Computed values

| compound | space group | case | theory | remark | result |
|---|---|---|---|---|---|
| MnFeNi6 | Fm-3m | -1.5% biaxial strain in the (001) plane | DFT-PBEsol | - | density of states within about 0.2 eV of the Fermi energy 0.804 states/eV per atom; spin polarisation of the electronic states near the Fermi level -29.54 %; maximum site-projected spin moment 3.129 μB; elastic strain energy 4.770 meV/atom; average of the two in-plane principal stresses (tension taken as positive) -4.660 GPa |
| Pb2ZrFeO6 | Fm-3m | - | DFT-PBE | doubtful | density of states within about 0.2 eV of the Fermi energy 0.374 states/eV per atom; spin polarisation of the electronic states near the Fermi level -99.97 %; maximum site-projected spin moment 1.553 μB |